Simulation summary

Q: What does r2SCAN give for In1 Pt3 Sr2 Zn4 (P-4m2)?
A: The Bader volume averaged over Sr sites is 18.3 Å3, the Bader volume averaged over Pt sites is 27.4 Å3, the Bader volume averaged over Zn sites is 15.6 Å3 and the Bader volume averaged over In sites is 21.7 Å3.

Q: What does r2SCAN+rVV10 shifted to the HSE06 gap give for Pd1 Se2 Zr1 (P21/c)?
A: The calculated blueshift of the absorption onset from the bandgap is 0.04 eV, the photon energy hν at the 10 per micron onset of direct absorption is 1.57 eV, the direct-transition absorption coefficient α(589 nm) is 29 per μm and the maximum theoretical PV efficiency for a 0.5-micrometer-thick absorber (direct absorption only) is 20.3 %.